Calculated properties

According to transition-state theory on optB88-vdW//r2SCAN+rVV10, the reaction [C4H9S]* + Ru(PhEt)(Et-chd) → [C4H9S]Ru(PhEt)* + Et-chd (Ru(PhEt)(Et-chd) = (1-ethyl-1,4-cyclohexadiene)(ethylbenzene)ruthenium) at a full inhibitor layer of butanethiol (bound by BuSH → C4H9S* + ½ H2; 6.1 per nm²) on clean Cu(111) surface (10 Pa gas pressure, 1.48 nm² cell) (remark: not checked against measurements; from a constrained structure, not a true saddle; its electronic state is in doubt; the final products' energy is unknown; with estimated vibrations) has a log₁₀ of the net reaction rate per surface site (s⁻¹) at 150 °C, side reactions ignored of -82.8, a log₁₀ of the net reaction rate per surface site (s⁻¹) at 250 °C, side reactions ignored of -66.9 and a log₁₀ of the net reaction rate per surface site (s⁻¹) at 350 °C, side reactions ignored of -56.0.